crystal	symmetry	system	experimental value	method	remark	result
Si₆C	R3m	-1.5% axial strain in the [11-20] direction	-	DFT (PBEsol)	-	volume 17.0 Å³ per atom
CoFe	R-3m	-	CoFe (CuZn type, Pm-3m): ordered moment 3 μB (for Fe, ordered state)	DFT (PBEsol)	-	density of states within about 0.2 eV of the Fermi level 1.261 states/eV per atom; mean Fermi velocity 2.720 10⁵ m/s; spin polarisation near the Fermi level -35.13 %; largest spin moment on one atom 2.364 μB
Cu₂PI	R-3m	-	-	PET-OMat-S (machine-learned potential)	without LO-TO splitting	top optical phonon 216 cm⁻¹
AlScO3	P3m1	at 4.5 GPa	-	DFT-LDA	-	calculated band gap 3.78 eV
CdZn₅SeTe₅	P3m1	-	-	DFT (PBEsol)	-	hole mass (harmonic mean over directions) 0.242 m_e
rock-salt ScN	Fm-3m	-	Debye temperature 721 K	MS2	-	Poisson's ratio (Hill average) 0.189; longitudinal speed of sound in a polycrystal 10.24 km/s; transverse speed of sound in a polycrystal 6.347 km/s; elastic Debye temperature 926.2 K
Hg4SnGeSe8	C2	+2.4% uniaxial strain along [010]	-	HSE06@PBE	-	calculated band gap 0.99 eV
Si₃C₅	-	two-dimensional structure, -0.8% in-plane biaxial strain	-	HSE06@PBE	-	calculated smallest direct gap 2.019 eV